HSE06 + SOC gives In4CdP4Se [R3m, No. 160] an intrinsic thermopower at 600 K of -812 uV/K.

r2SCAN + SOC gives In8Ba8O19 [Cm, No. 8] (remark: The holes are so heavy that they may hop rather than move in bands, which the calculation assumes) an intrinsic thermopower at 900 K of -982 uV/K.